Calculations on tetragonal CuAu2Zn (space group P4/mmm) with DFT-r2SCAN yield an electronic density of states N(EF) with SO coupling of 0.27 per eV per atom.